{"compound": "TiPtAuAl", "space_group": "F-43m", "method": "r2SCAN meta-GGA", "heat of formation [eV atom⁻¹]": -0.7}
{"compound": "CuSn(NH₃)₂(OH)₆", "space_group": "P-1", "system": "Mössbauer signal from 119Sn nuclei", "method": "r2SCAN+rVV10", "Sn isomer shift relative to CaSnO₃ or SnO₂ [mm/s]": 0.11, "Sn quadrupole splitting [mm/s]": -0.49, "electric field gradient V_zz at Sn [×10²¹ V/m²]": 5.74, "asymmetry parameter η of the Sn EFG tensor": 0.34}
{"compound": "C₁₁H₈N₂", "space_group": "P-1", "method": "r2SCAN + SOC", "magnitude of the valence-band spin splitting [meV]": 0.00, "valence-band spin-splitting coefficient α [eV Å]": 0.00, "CB spin splitting [meV]": 0.00, "linear spin-splitting coefficient of the conduction band [eV Å]": 0.00}
{"compound": "Y3IrAu2", "space_group": "P4/mmm", "method": "r2SCAN meta-GGA", "g(E_F) [per eV per atom]": 0.58}